Calculated properties

SnHfMoS₆ (space group No. 156) (under 4 GPa) was studied in rVV10, where its density of states within about 0.2 eV of the Fermi level equals 0.224 states/eV per atom.
Ta₂W₃ (space group No. 139) was studied in HSEsol, where its density of states within about 0.2 eV of the Fermi level equals 0.451 states/eV per atom.
NaCuIn₂Se₄ (space group No. 5) was studied in hybrid DFT (HSE06) (remark: doubtful: it includes the strain energy of another functional's geometry), where its energy relative to the I-42m order equals -6.780 meV/atom.
Ti₂Cd (space group No. 194) was studied in hybrid DFT (HSE06), where its transverse speed of sound in a polycrystal equals 2.728 km/s and its elastic Debye temperature equals 343.4 K.
Ni₅In₂ (space group No. 66) (+3% equibiaxial strain in (001)) was studied in hybrid DFT (HSE06), where its calculated band gap equals 0.00 eV.
Within DFT (r2SCAN), Nb3Ir (space group Pm-3n) (+2.4% biaxial strain in the (111) plane, other dimensions held) is found to have a density of states within about 0.2 eV of the Fermi level of 0.590 states/eV per atom, an energy relative to the unstrained cell of 28.64 meV/atom and a mean in-plane stress, positive in tension of 11.20 GPa.
Within r²SCAN+D3(BJ), Sn₄TeS₇ (space group No. 156) is found to have an electron effective mass of 0.44 electron masses.
Within CHGNet 0.3.0 (machine-learned potential), B2 PdCu (space group Pm-3m) is found to have a bulk modulus of 158 GPa.